Q: What does DFT-r2SCAN give for Rh8SnGe2 [Immm]?
A: The 450 nm reflectance is 64 %, the 550 nm reflectance is 65 %, the 633 nm reflectance is 67 % and the 650 nm reflectance is 67 %.

Task: estimate the DFT-r2SCAN result for cubic Dy<sub>4</sub>CrGa<sub>12</sub> [Im-3m].
Answer: 450 nm reflectance 61 %, 550 nm reflectance 60 %, 633 nm reflectance 62 % and 650 nm reflectance 63 %

Q: What does r2SCAN+rVV10 give for La2Te [Cmcm]?
A: The 450 nm reflectance is 28 %, the 550 nm reflectance is 55 %, the 633 nm reflectance is 59 % and the 650 nm reflectance is 59 %.

Q: What does DFT-r2SCAN give for trigonal Y<sub>2</sub>ThRu<sub>3</sub> [P-3m1]?
A: The 450 nm reflectance is 43 %, the 550 nm reflectance is 45 %, the 633 nm reflectance is 45 % and the 650 nm reflectance is 46 %.